First-principles data

CaO (calcium oxide) was studied in hybrid DFT (HSE06), where its calculated smallest direct gap equals 5.748 eV. As measured, CaO (Fm-3m) has a smallest direct gap of 6.88 eV (NaCl type, single crystal, 2 K, direct gap at X point).